According to rev-vdW-DF2, CH₂OH on C₆H₆-precovered Mo(321) (1.2 C₆H₆/nm²) (1.67 nm² cell) (remark: this method missed its lab check on clean surfaces; the clean surface's cell may differ in width) has a change in E_ads with respect to the pristine surface (positive = less strongly bound) of 0.08 eV.